Calculated properties

Crystal & Symmetry & Method & Remark & E$_{f}$ [eV per atom] \\
\hline
InGaBP$_{3}$ & P3m1 & HSE06 & - & -0.08 \\
As$_{2}$OS$_{2}$ & P4/nmm & rVV10 & - & -0.42 \\
Ca$_{2}$AgAuCu$_{2}$Si$_{4}$ & C222 & r2SCAN & - & -0.40 \\
Y$_{2}$Sc$_{2}$Sn$_{2}$N & I4/mmm & LDA & - & -1.33 \\
I8Br3Cl & P1 & rVV10 & - & -0.51 \\
TaNbSb$_{2}$ & Pmm2 & PET-MAD-S 1.6 (machine-learned potential) & - & -0.08 \\
HgGa$_{2}$Se$_{4}$ & P-42m & LDA & - & -0.46 \\
Zr$_{4}$GaC$_{2}$S & P-6m2 & LDA & - & -1.24 \\
Nb$_{6}$As$_{5}$P & P-62m & WC & - & -0.79 \\
In$_{3}$AlP$_{3}$Bi & Cm & LDA & doubtful: it includes the strain energy of another functional's geometry & -0.14 \\
Pb3STeSe & C2/m & r2SCAN & - & -0.60 \\
Cr$_{2}$Ru & Fd-3m & HSE06 & - & 0.76 \\
CsAcTeSe & R3m & r2SCAN & - & -1.93 \\
MoSiSb & P4/nmm & SCAN & doubtful: it includes the strain energy of another functional's geometry & -0.10 \\
Cd$_{5}$S$_{4}$Se & Cm & PET-OMat-S (machine-learned potential) & - & -0.64 \\
SbAsSSe$_{2}$ & C2/m & PET-OMat-S+D3(BJ) (machine-learned potential) & - & -0.22 \\
Ga$_{5}$PSb$_{4}$ & Cm & PBEsol & - & -0.15 \\
Pd$_{2}$Te$_{2}$IBr$_{3}$ & Pm & rev-vdW-DF2 & - & -0.52 \\
Ca$_{2}$AlN$_{4}$ & I4/mmm & r2SCAN & doubtful & -0.09 \\
CoNi4Al5 & P4/mmm & LDA & - & -0.70 \\
CdBe$_{3}$S$_{2}$Te$_{2}$ & Pm & HSE06 & - & -0.69 \\
BaGa2Se4 & Cccm & r2SCAN & - & -1.29 \\
Nb$_{3}$VCN$_{2}$ & Immm & PBEsol & - & -0.96 \\
Cu$_{3}$ZnO$_{4}$ & P-43m & MACE-MPA-0 (machine-learned potential) & - & -0.77 \\